- chromium niobium carbide (CrNbC2) (P-6m2): GGA-PBE mass density 7.020 g cm⁻³, mean NN distance 2.119 angstrom, a-axis lattice constant 2.903 angstrom, length of lattice vector c 5.475 angstrom, mean Cr-site bond distance (CN = 6) 2.072 angstrom
- zirconium tin selenide (ZrSnSe4), 2D sheet, ε_biax = +0.75% in plane: r²SCAN (remark: doubtful: the gap is so narrow that the bands may be crossed or inverted) calculated lowest direct band-gap energy E_dir 0.570 eV
- ordered W0.5Mo0.5 (R3), biaxially strained by -2.4% in the (10-10) plane: MACE-MPA-0 (machine-learned potential) strain energy Es 15.08 meV per atom, average in-plane stress (σxx + σyy)/2 (tensile > 0) -7.018 GPa
- cesium potassium nickel oxide (Cs2K4Ni2O5) (P42/mnm): PBE+U ΔHf -1.29 eV per atom
- ordered Mg0.75Zn0.25O (Cmmm): GGA-PBEsol calculated bandgap 3.11 eV
- ordered Ge0.25Si0.75O2 (C2/m), biaxially strained by -0.75% in the (100) plane: GGA-PBEsol longest Si bond length in the first coordination shell 1.847 angstrom, ε⊥ (normal to the (100) plane) 0.755 %
- CuFeNi4O8 (F-43m): PBE+U net magnetic moment μ 0.07 μ_B/atom
- smithsonite (zinc carbonate) (R-3c), at a pressure of 15 GPa: optB88-vdW calculated bandgap 3.92 eV
- intermetallic Ni3Hg2Ga (P4/mmm), under uniaxial strain of +1.5% in the [110] direction, other dimensions fixed: LDA N(E) within ~0.2 eV of EF 0.580 states/eV per atom
- Ge2HfN4 (P21/m): GGA-PBEsol mean atomic volume 13.6 A^3/atom
- ordered Mg0.5Zn0.5Se (R-3m), at a pressure of 1 GPa: LDA calculated bandgap 0.22 eV
- strontium iron nickel oxide (Sr6FeNi3O12) (R32): r²SCAN net magnetic moment μ 0.27 μ_B/atom
- W2SSe3 (P-6m2), P-6m2 order with 15% unlike pairs: LDA (remark: doubtful: it includes the strain energy of another functional's geometry) E − E(P3m1 ordering) 2.471 meV per atom
- AgP2Se6V (C2): LDA calculated bandgap 0.00 eV
- Pt2Mo-type VNi2 (Immm), -0.5% biaxial strain in the (100) plane: LDA (remark: doubtful: the average over energy may be far from the value at the Fermi level itself, and can even change the other way) N(E) within ~0.2 eV of EF 0.823 states/eV per atom
- L1₁-ordered CuPt: AM05 N(E) within ~0.2 eV of EF 0.425 states/eV per atom, average Fermi velocity 7.391 10⁵ m/s